{"formula": "BaHfO₆SrZr", "sg": "F-43m", "xc": "r2SCAN", "remark": "doubtful: the cell and its end members may not have kept one structure", "enthalpy of mixing ΔH_mix from the Fm-3m end members BaSrHf₂O₆ and BaSrZr₂O₆ [meV/atom]": -0.219}